Experiment gives unstrained ZrSiO4 (body-centred tetragonal, I41/amd) a band gap of 6.5 eV (approximate). Calculations on tetragonal ZrSiO4 (P-4m2) (lattice parameters set to ZrTiO4 values) with GW (G0W0@PBEsol) yield a computed VBM–CBM gap of 2.16 eV.